With DFT (LDA), we obtain for a sheet of carbon (2L, parallel orientation, C eclipsing C) (remark: doubtful) an E_vac − EF of 4.56 eV.

With DFT (LDA), we obtain for a sheet of tantalum disulfide (untwisted bilayer, S facing a hollow of the other layer) an E_vac − EF of 6.25 eV.